Computed values

formula; space group; system; method; result
rhombohedral Cu3Te2; R32; fixed Pd3Te2 cell; LDA (VWN); electronic DOS in a window of about ±0.2 eV centered on the Fermi energy 0.797 states/eV per atom
tetragonal AlCu2Mo; P4/mmm; -; DFT-HSE06; "electronic DOS in a window of about ±0.2 eV centered on the Fermi energy 0.337 states/eV per atom; average Fermi velocity 5.053 10⁵ m/s"
orthorhombic TiHf4Sc; Amm2; (100)-plane biaxial strain: +2.4%, cell clamped out of plane; DFT-r2SCAN; "electronic DOS in a window of about ±0.2 eV centered on the Fermi energy 0.724 states/eV per atom; ΔE vs. the undeformed cell 17.75 meV/atom; direction-averaged in-plane stress σip (positive for tension) 5.206 GPa"
trigonal MoZrSe2Te2; P3m1; -; r2SCAN+rVV10; electronic DOS in a window of about ±0.2 eV centered on the Fermi energy 0.326 states/eV per atom
Al3BP3Sb; P3m1; -; DFT-HSE06; electronic DOS in a window of about ±0.2 eV centered on the Fermi energy 0.088 states/eV per atom
hexagonal RhHfP; P-62m; -; DFT-HSE06; electronic DOS in a window of about ±0.2 eV centered on the Fermi energy 0.268 states/eV per atom
trigonal Sc2B; P-3m1; fixed Sc2C cell; DFT (LDA); "electronic DOS in a window of about ±0.2 eV centered on the Fermi energy 1.392 states/eV per atom; average Fermi velocity 2.201 10⁵ m/s"
Y2ZrCu3; P-3m1; -; DFT (LDA); electronic DOS in a window of about ±0.2 eV centered on the Fermi energy 1.148 states/eV per atom